Computed values

Zr9S2 (I41/amd)
functional: DFT-r2SCAN
ρ × λ (worst axis): 40.4 ×10⁻¹⁶ Ω m²

Au6 Mg8 Sc1 (R-3)
functional: DFT-r2SCAN
ρ × λ (worst axis): 23.1 ×10⁻¹⁶ Ω m²

As1 Cr1 Te4 (P2/m)
functional: r²SCAN+rVV10
ρ × λ (worst axis): 62.6 ×10⁻¹⁶ Ω m²

Sc3HfGeSi7 (Pmm2)
functional: DFT-r2SCAN
ρ × λ (worst axis): 45.1 ×10⁻¹⁶ Ω m²

Cu6 Li1 Rh1 (P-6m2)
functional: DFT-r2SCAN
ρ × λ (worst axis): 12.9 ×10⁻¹⁶ Ω m²

hexagonal Co3N
functional: DFT-r2SCAN
ρ × λ (worst axis): 72.1 ×10⁻¹⁶ Ω m²

La3Ga4Al2 (C2/m)
functional: DFT-r2SCAN
ρ × λ (worst axis): 28.9 ×10⁻¹⁶ Ω m²

Ba1 S6 Sc4 (Cmcm)
functional: DFT-r2SCAN
ρ × λ (worst axis): 102 ×10⁻¹⁶ Ω m²